| Crystal | Space group | System | Theory | Remark | Result |
|---|---|---|---|---|---|
| quartz (SiO2) | P3221, trigonal | defect pair of a P dopant on a Si site and interstitial O, charge +1, C1 symmetry, local vibrational mode: the 2nd highest of 2, shared by the defect's P and O, in a phonon gap | RPBE at r2SCAN's lattice | its lab check passed, but had no case like this | harm. freq. 883 cm^-1 |
| HfO2(-111) (monoclinic, hydroxylated, terminal OH 2.3/nm², bridging OH 2.3/nm²) | - | band of the symmetric C-H stretch of CH3 bonded to O (3 modes per cell) at the reacting site after the step O-H* + Hf(OMe)4 → O-Hf(OMe)3* + MeOH, simulation cell of 1.3 nm² | PBEsol | such values missed their lab check in r2SCAN+rVV10; the product may have lower forms | mean harmonic wavenumber weighted by IR intensity 2907 cm^-1 |
| 4H-SiC | P63mc | P on Si's site next to interstitial C, 4H polytype, charge -1, C1 but nearly Cs symmetry, local vibrational mode: the 2nd highest of 3, shared by the defect's C and P | PBEsol at r2SCAN's lattice | - | harm. freq. 1024 cm^-1 |
| clean silicon (100) surface with p(2×2) dimer buckling | - | band of the antisymmetric C-H stretch of CH3 bonded to N (mixed with the antisymmetric C-H stretch of CH3 bonded to C; the higher in wavenumber of 2 such; 6 modes per cell) at the reacting site after the step Hf(NEtMe)4 → Hf(NEtMe)3* + NEtMe*, simulation cell of 1.2 nm² | PBEsol | the product may have lower forms | mean harmonic wavenumber weighted by IR intensity 2981 cm^-1 |